SnPb₃F₄Br₄ (space group No. 8) was studied in HSE06, where its computed bandgap energy equals 3.33 eV.

Within r2SCAN, Hf₃Ni₂Cu (space group No. 123) is found to have a lowest zone-center optical phonon frequency (negative if imaginary) of 52.62 1/cm.

Within PET-OMAD-S+D3(BJ) (machine-learned potential), InGaTe2S (space group Cm) is found to have an incompressibility of 37 GPa.

Within PBEsol, ZrO (zirconium(II) oxide) (space group No. 129) is found to have a ρ of 7.103 g/cc, an average nearest-neighbor distance of 2.246 Å, a unit cell dimension a of 3.066 Å, a lattice parameter c of 5.334 Å and an O-site bond length averaged over the 6 nearest neighbours of 2.331 Å.

Within SG4, Sc₂GaN₃ (space group No. 71) (biaxially strained by +1.2% in the (001) plane) is found to have a strain-induced change in total energy of 4.230 meV atom⁻¹ and a mean biaxial stress (tension positive) of 5.457 GPa.

HfZrGe₂O₈ (space group No. 8) was studied in PBEsol (remark: without LO-TO splitting), where its maximum zone-center phonon frequency (no LO-TO splitting) equals 776 1/cm.

Within optB88-vdW, Al₂SnSi₃O₁₁ (space group No. 1) is found to have an effective mass of electrons of 0.87 m_0.

GeTiO4 (space group Cc) (+2% biaxial strain in the (100) plane) was studied in r2SCAN, where its average nearest-neighbor distance equals 1.747 Å, its shortest O–neighbor distance in the first coordination shell equals 1.733 Å and its longest center-to-vertex distance in the O coordination polyhedron equals 1.805 Å.